Calculated properties

RuMo₂Al in Ama2, No. 40 / PBEsol / bulk modulus 245 GPa